Computed values

isolated W adatom on Ru(0001) whose top layer contains In at a fraction of 1/4 / transition-state theory on RPBE with PBEsol's prefactor (remark: not checked against measurements; the added element's arrangement is assumed; the prefactor is assumed, and may be tenfold off) / exchange rate per path with a surface atom at 25 °C 2e-25 s⁻¹ / exchange rate per path with a surface atom at 100 °C 5.9e-18 s⁻¹ / exchange rate per path with a surface atom at 250 °C 1.9e-09 s⁻¹ / exchange rate per path with a surface atom at 400 °C 0.00010 s⁻¹